{"compound": "Al2O3 (amorphous, bare surface)", "system": "reaction RuCp2 → Ru(C5H5)* + C5H5* (RuCp2 = bis(cyclopentadienyl)ruthenium), in-plane cell area 1.11 nm²", "method": "ωB97M-V//r2SCAN+rVV10", "remark": "not checked against measurements; one patch of a glass that a learned potential made", "energy change of reaction from isolated reactants to adsorbed products [eV]": 0.25}
{"compound": "(2×1)-reconstructed Si(100) with each dimer capped by one NH2 and one H (NH2 groups all on the same side of the row)", "system": "Mo(CO)6 adsorbed, in-plane cell area 1.18 nm²", "method": "ωB97M-V//r2SCAN+rVV10", "remark": "not checked against measurements", "non-dissociative adsorption energy (negative if bound) [eV]": -0.59}
{"compound": "model SiOCH: methylated a-SiO2, 2.8 Si-CH3 nm⁻², 1.4 OH nm⁻²", "system": "reaction O-[C3H9Si]* + SiH(NMe2)3 → O-SiH(NMe2)2* + [C3H9Si]NMe2 (SiH(NMe2)3 = tris(dimethylamino)silane) at a full inhibitor layer of (dimethylamino)trimethylsilane (bound by SiMe3(NMe2) + H* → SiC3H9* + C2H7N; 0.7 per nm²), in-plane cell area 1.45 nm²", "method": "ωB97M-V//r2SCAN+rVV10", "remark": "not checked against measurements; one patch of a glass that a learned potential made; the slab may have a lower form", "energy change of reaction from isolated reactants to adsorbed products [eV]": -0.50, "reaction energy from the separated reactants to the separated products [eV]": -0.12}
{"compound": "amorphous HfO2 surface with an OH density of 6.7 nm⁻²", "system": "reaction O-[C3H9Si]* + LaCp3 → O-La(C5H5)2* + [C3H9Si]C5H5 (LaCp3 = tris(cyclopentadienyl)lanthanum) at a full inhibitor layer of (dimethylamino)trimethylsilane (bound by SiMe3(NMe2) + H* → SiC3H9* + C2H7N; 2.5 per nm²), less one molecule per cell,, 1.19 nm² slab cell, gas phase at 10 Pa", "method": "transition-state theory on r2SCAN+rVV10", "remark": "not checked against measurements; a spectator ligand has slipped on or left its metal; one patch of a glass that a learned potential made; with estimated vibrations", "base-10 logarithm of the Arrhenius A factor for reaction from the adsorbed precursor state in s⁻¹ at 250 °C": 13.1, "decadic logarithm of the rate coefficient in s⁻¹ for reaction out of the adsorbed state at 250 °C": -11.8}
{"compound": "clean (001) surface of C54-TiSi2", "system": "MoCl5 adsorbed on a full inhibitor layer of bis(dimethylamino)dimethylsilane (bound by SiMe2(NMe2)2 → SiC4H12N* + C2H6N*; 1.3 per nm²), less one molecule per cell,, in-plane cell area 1.57 nm²", "method": "transition-state theory on optB88-vdW//r2SCAN+rVV10", "remark": "not checked against measurements; its electronic state is in doubt; the slab has a lower form; with estimated vibrations", "Arrhenius activation energy for molecular desorption (400 °C) [eV]": 7.31, "log10 of the molecular desorption rate constant in s⁻¹ at 250 °C": -51.1, "log10 of the molecular desorption rate constant in s⁻¹ at 400 °C": -35.4, "log10 of the molecular desorption rate constant in s⁻¹ at 550 °C": -25.4}
{"compound": "bare (100) face of TiN", "system": "reaction MoCl5 → MoCl4* + Cl* at a full inhibitor layer of methanesulfonic acid (bound by MeSO3H → CH3SO3* + ½ H2; 5.6 per nm²), less one molecule per cell,, in-plane cell area 1.78 nm²", "method": "r2SCAN+rVV10", "remark": "not checked against measurements; from a constrained structure, not a true saddle; the adsorbed precursor is ionized, so this holds only at about one per cell", "ETS − EIS, with the adsorbed state as initial state (IS) [eV]": 0.41}
{"compound": "clean (0001) facet of Ru", "system": "TaCl5 adsorbed on a full inhibitor layer of butanethiol (bound by BuSH → C4H9S* + ½ H2; 5.7 per nm²), in-plane cell area 1.57 nm²", "method": "r2SCAN+rVV10", "shortest Ta–H distance between the molecule and an inhibitor (Ta in the molecule, H in the inhibitor) [Å]": 2.59, "vertical distance of the precursor's Ta above the undisturbed layer's highest heavy atom [Å]": 2.7, "Bader charge of the adsorbate [e]": -0.33}
{"compound": "MoOF4-reacted amorphous WO3 (4.1 OH/nm², tungsten native-oxide model), i.e. after O-H* + MoOF4 → O-MoOF3* + HF", "system": "H2 adsorbed, in-plane cell area 1.46 nm²", "method": "r2SCAN+rVV10", "remark": "one patch of a glass that a learned potential made; the precursor's own reaction is doubtful", "Δμz of the cell on adsorption, with z along the outward normal and positive meaning positive end outward [e Å]": -0.05, "ΔZPE for adsorption [eV]": 0.05, "adsorption entropy from harmonic vibrational frequencies at 250 °C and 1 bar [J/(mol K)]": -65}